DFT results

double perovskite barium nickel tungstate, (110) surface plane, outermost layer 2 O, subsurface Ba₂NiWO₂, from the bulk band edges by HSE06 hybrid DFT → electron affinity 2.6 eV
chalcopyrite zinc germanium diarsenide, (110) surface plane, outermost layer ZnGeAs₂, subsurface ZnGeAs₂, from the bulk band edges by r2SCAN meta-GGA → electron affinity 4.4 eV; vs measured: ZnGeAs2 (chalcopyrite, I-42d): electron affinity = 4.2 eV